Al2CuNi3 in P3m1, No. 156, -1.2% biaxial strain parallel to (11-20) by MS-PBEl => DOS near EF (about ±0.2 eV) 0.671 states/eV per atom